- amorphous In-Ga-Zn-O (In:Ga:Zn = 1:1:4), O atom (bonded to 4 Zn; 3.59 Å from the defect) at an O vacancy holding one H (charge -1; as H on metal; the missing O was bonded to 2 Ga and 1 Zn; nearest metals Ga at 1.8 Å, Zn at 1.9 Å, Ga at 2.7 Å, Ga at 3.1 Å and Ga at 3.4 Å): HSE06 on r2SCAN geometries (remark: such values missed their lab check; a learned potential made the glass; it may ionize in a larger cell; metals trap two of the electrons, and in HSE06 such forms are almost never as stable as charge +1; the sign means little, as η is near 1) ¹⁷O C_Q 2.62 MHz